First-principles data

- SnCdAg2Te2Se2 (Fmm2): r2SCAN meta-GGA formation energy of the most stable exchange antisite pair 0.10 eV
- HfZr4C4 (I4/m): r2SCAN meta-GGA crystallographic density Dx 7.54 g/cm3, energy relative to competing phases 36 meV atom⁻¹, cohesive energy Ec 7.56 eV atom⁻¹, density of states at the Fermi level 0.24 per eV per atom